DFT results

With HLE16, we obtain for Mg4SiGeO8 (F-43m) an effective mass of electrons of 0.45 mₑ.

With DFT-LDA, we obtain for GaAl4As4Sb (Imm2) an effective mass of electrons of 0.35 mₑ.

With r²SCAN, we obtain for ordered CaSe0.25Te0.75 (Cmmm) (remark: doubtful) an effective mass of electrons of 0.37 mₑ.

With r²SCAN, we obtain for Sn2PbSiO8 (Cmmm) an effective mass of electrons of 0.20 mₑ.